| compound | symmetry | case | method | result |
|---|---|---|---|---|
| Mn₄Ir₂H₁₁ | #1 | - | r2SCAN meta-GGA | ρ 7.12 g/cc; decomposition energy (negative if stable) -6 meV per atom; cohesive energy 3.26 eV atom⁻¹ |
| Ba₃VO₅ | #140 | - | r²SCAN+DMFT on the frontier bands at 600 K, paramagnetic | paramagnetic bandgap Eg from DMFT in the frontier-band subspace 1.9 eV; persistent local magnetic moment (frontier-band DMFT) 1 μ_B |
| MgFe₇V₄O₁₆ | #10 | - | r2SCAN meta-GGA | magnetic moment 0.2 μB/atom |
| ScZr₂NbFe₈ | #115 | (110) slab | r²SCAN+rVV10 | γ_surf 2.8 J/m^2 |
| AgTeO3 | R3 | - | r²SCANh | average volume per atom 14 Å³ per atom |
| Sr₂AlOsO₆ | #225 | - | r2SCAN meta-GGA | formation energy per atom -2.6 eV atom⁻¹ |
| FePt₆Cu | #225 | (111) slab | r2SCAN meta-GGA | γ_surf 1.8 J/m^2 |
| TlMgGaF₆ | #74 | - | r2SCAN meta-GGA | average volume per atom 15 Å³ per atom |
| Ga2Ge | Cmce | - | r2SCAN meta-GGA | calculated Eg 0.0 eV |
| SrCaVWO6 | P-1 | - | HSE06 hybrid DFT | average volume per atom 12 Å³ per atom |
| MgNiGe₃As₄ | #1 | - | r²SCAN+rVV10 | magnetic moment 0.0 μB/atom |
| Ca3LaGaSb4 | Pmmm | - | r2SCAN meta-GGA | formation energy per atom -0.8 eV atom⁻¹ |